Calculated properties

Al3Ag in Pm-3m, neutral Ag vacancy, 32-atom cell, Al-rich
functional: TPSS
remark: doubtful: it includes the strain energy of another functional's geometry
defect formation energy: 0.9 eV

Zn3CdSSeTe2 in Pmm2
functional: GGA-PBE
energy of formation: -0.5 eV per atom

Al2Ga2ZnPt(010) surface in #160, 6.3 Å thick film
functional: PW91
remark: doubtful: it includes the strain energy of another functional's geometry
surface energy: 0.9 J/m²

Co2Fe3(010) surface in #69, 3.9 Å thick film
functional: r²SCAN
density of states within about 0.2 eV of the Fermi level: 0.729 states/eV per atom
spin polarisation near the Fermi level: -64.49 %
largest spin moment on one atom: 2.893 μB